When Sn3Sb4 [R-3m] is calculated with r2SCAN+rVV10, the hyperbolic bandwidth is 0.00 eV and the mean imaginary dielectric constant ε₂ due to interband transitions at wavelengths of 800 to 2500 nm is 125.
We ran r²SCAN on Ba4CuAg3 [Pmm2] and found that its hyperbolic bandwidth is 0.00 eV and its mean imaginary dielectric constant ε₂ due to interband transitions at wavelengths of 800 to 2500 nm is 24.
When YMg12 [I4/mmm] is calculated with r²SCAN, the hyperbolic bandwidth is 0.00 eV and the mean imaginary dielectric constant ε₂ due to interband transitions at wavelengths of 800 to 2500 nm is 63.
We ran r²SCAN on Mg3Pd7P4 [C2/m] and found that its hyperbolic bandwidth is 0.00 eV and its mean imaginary dielectric constant ε₂ due to interband transitions at wavelengths of 800 to 2500 nm is 36.